First-principles data

AgMo2S6Ta in Cmc21 by DFT-HSE06 => calculated minimum direct energy gap 1.32 eV
B4Ba2O11Sc2 in C2/c by DFT-r2SCAN => E_f -3.16 eV/atom